DFT results

GGA-PBEsol gives tetragonal La2GdO4Cl (space group P4/mmm, No. 123) a CBM effective mass of 0.60 m₀.
GGA-PBEsol predicts that monoclinic Zn3Hg2MgSe6 (space group Cm, No. 8) (remark: doubtful: the gap is so narrow that the bands may be inverted) has a CBM effective mass of 0.05 m₀.
HSE predicts that hexagonal Na3Eu3Sb2Bi (space group P-62m, No. 189) has a CBM effective mass of 0.14 m₀.
GGA-PBEsol gives monoclinic TiIn2Br2I4 (space group C2/m, No. 12) a CBM effective mass of 1.11 m₀.
rVV10 predicts that monoclinic C5H13Cl3N2Zn (space group P21, No. 4) (at 8 gigapascals) has a CBM effective mass of 1.46 m₀.
HSE predicts that monoclinic Ga2LaAg3O6 (space group C2/m, No. 12) (-2% uniaxial strain parallel to [100]) has a CBM effective mass of 0.40 m₀.
rev-vdW-DF2 predicts that rhombohedral Sc4SSe3Te2 (space group R3m, No. 160) has a CBM effective mass of 0.64 m₀.
r²SCAN gives orthorhombic barium metatitanate (space group Amm2, No. 38) (sheared by +1.8% between the [001] and [010] axes) a CBM effective mass of 0.82 m₀. In experiments on unstrained BaTiO3 (phase not stated), the electron mass is 10 m_e (smallest effective mass, slightly oxygen-deficient).
LMBJ predicts that hexagonal Na2SeS (space group P63mc, No. 186) ((10-10) plane strained biaxially by -1.6%) has a CBM effective mass of 0.60 m₀.
rVV10 predicts that C22H12S2 (space group P21) (at 4 GPa) has a CBM effective mass of 1.40 m₀.
r2SCAN+D3(BJ) gives orthorhombic CSe (space group Pnma, No. 62) a CBM effective mass of 1.06 m₀.
DFT-LDA predicts that rhombohedral zirconium orthogermanate (space group R-3m, No. 166) has a CBM effective mass of 0.93 m₀.
PBEsol+D3 gives triclinic C4H16B5NO11 (space group P1, No. 1) ((001) plane strained biaxially by +1.5%) a CBM effective mass of 0.73 m₀.
HSE predicts that CaAgTeF (space group P4/nmm) (+1% uniaxial strain along [001], other dimensions held) has a CBM effective mass of 0.24 m₀.
r²SCAN predicts that monoclinic PdLa4O7 (space group C2/m, No. 12) (-4.5% strain along the [100] axis, no transverse cell relaxation) (remark: doubtful) has a CBM effective mass of 0.47 m₀.
GGA-PBEsol predicts that tetragonal YbFCl (space group P4/nmm, No. 129) (at 6 gigapascals) (remark: doubtful: two programs disagree under PBEsol) has a CBM effective mass of 0.45 m₀.
mBEEF gives BeAsP (space group Pna21) a CBM effective mass of 0.47 m₀.
HSE predicts that cubic Hg3BeS4 (space group P-43m, No. 215) has a CBM effective mass of 0.14 m₀.
PBEsol+SOC gives cubic SnNiLuLi (space group F-43m, No. 216) a CBM effective mass of 0.71 m₀.
TASK gives trigonal ZrSrSO6 (space group P312, No. 149) a CBM effective mass of 0.82 m₀.
vdW-DF2 predicts that trigonal CoTeBr (space group P3m1, No. 156) has a CBM effective mass of 1.64 m₀.
r²SCAN gives tetragonal Cu2SrSiS4 (space group P-42c, No. 112) (remark: doubtful) a CBM effective mass of 0.30 m₀.
r2SCAN+D3(BJ) gives trigonal GaIn7Se4S4 (space group P3m1, No. 156) (+3% biaxial strain parallel to (0001), zero out-of-plane strain) a CBM effective mass of 0.18 m₀.
GGA-PBEsol predicts that rhombohedral GaTlF6 (space group R-3, No. 148) ((0001) plane strained biaxially by -1.5%) has a CBM effective mass of 0.54 m₀.
rVV10 gives rhombohedral C6H18Cr2N12 (space group R-3, No. 148) (+1.6% uniaxial strain parallel to [1-100]) (remark: doubtful) a CBM effective mass of 4.96 m₀.
DFT-LDA predicts that CISb (space group Pmmn) has a CBM effective mass of 0.82 m₀.
HSE predicts that rhombohedral B2PAs (space group R3m, No. 160) has a CBM effective mass of 0.29 m₀.
GGA-PBEsol predicts that orthorhombic distrontium diborate (space group Immm, No. 71) has a CBM effective mass of 0.55 m₀.
HSE gives orthorhombic HgCdS2 (space group Pna21, No. 33) (+1.5% biaxial strain parallel to (001), zero out-of-plane strain) a CBM effective mass of 0.11 m₀.
DFT-LDA gives tetragonal SiS2 (space group I-42d) (at 3 GPa) a CBM effective mass of 0.45 m₀.
mTASK gives Pb2Cd2SSe3 (space group P3m1) a CBM effective mass of 0.46 m₀.
r²SCAN predicts that Mg2Pb3GeSn2Te8 (space group C2/m) (remark: doubtful) has a CBM effective mass of 0.21 m₀.